Calculations on the (013) surface of OsBeSi (Pnma) with r²SCAN yield a surface energy of 2.61 J/m².
Calculations on C₂₄H₂₀O₂N₈S₁₆(011) surface (P1̄, no. 2) with r2SCAN+rVV10 yield a surface energy of 0.15 J/m².
Calculations on full-Heusler Fe₂SbTi(111) surface with r²SCAN yield a surface energy of 1.49 J/m².
With r²SCAN, we obtain for Al₄Co₈FeZr₃(211) surface (Pm3̄m, no. 221) a surface energy of 2.48 J/m².
Calculations on the (0001) surface of Rb3TlI4 (R-3m) with r2SCAN+rVV10 yield a surface energy of 0.24 J/m².
Calculations on the (-112) surface of Ca2Fe3RuGe4 (P1) with r²SCAN yield a surface energy of 1.13 J/m².
Calculations on GaGe₂InSnTe(001) surface (Pmma, no. 51) with r2SCAN+rVV10 yield a surface energy of 0.73 J/m².
Calculations on CuGaLa₂O₆(011̄8) surface (R32, no. 155) with r2SCAN+U yield a surface energy of 1.21 J/m².
With GGA-PBEsol, we obtain for the (01-13) surface of NbCr2C2 (P-3m1) (no spin) a surface energy of 2.79 J/m².
Calculations on Ba₄Be₄Si₁₉(611) surface (I4̄3m, no. 217) with r²SCAN (remark: may be polar) yield a surface energy of 1.20 J/m².
Calculations on the (110) surface of AgInSn2As4 (I-4) with r2SCAN+rVV10 yield a surface energy of 0.71 J/m².
Calculations on PtSi₄Zr₄(001) surface (C2/m, no. 12) with r²SCAN yield a surface energy of 1.90 J/m².
Calculations on HgIn₂Te₂(0001) surface (P3̄m1, no. 164) with r2SCAN+rVV10 yield a surface energy of 0.12 J/m².
With r2SCAN+U, we obtain for the (10-10) surface of SrNiIrO6 (P312) (remark: may be polar) a surface energy of 0.92 J/m².
With r²SCAN, we obtain for Fe₄SiV₂Zn(312) surface (P4/mmm, no. 123) a surface energy of 2.50 J/m².
Calculations on the (11-20) surface of Co4NiRh (P-6) with r²SCAN yield a surface energy of 2.29 J/m².
With r²SCAN, we obtain for half-Heusler titanium nickel stannide(111) surface (spin polarisation off) a surface energy of 1.86 J/m².
Calculations on Cr₂FeP₃(210) surface (Pnma, no. 62) with r²SCAN yield a surface energy of 1.80 J/m².
With r²SCAN, we obtain for AlNi₄Si₃(011̄2) surface (R3, no. 146) (spin polarisation off) a surface energy of 1.47 J/m².
Calculations on Nb₃Se₈V(0001) surface (R3m, no. 160) with r2SCAN+rVV10 yield a surface energy of 0.18 J/m².
With r²SCAN, we obtain for Ba₂IP(101̄4) surface (R3̄m, no. 166) a surface energy of 0.32 J/m².
With r²SCAN, we obtain for Hf₂MgO₅(110) surface (Cmcm, no. 63) a surface energy of 1.02 J/m².
Calculations on Fe₅GdSc₄(101) surface (P4/m, no. 83) with r²SCAN yield a surface energy of 1.25 J/m².
With r²SCAN, we obtain for Be₃Co₂Ru(101) surface (C2/m, no. 12) a surface energy of 2.49 J/m².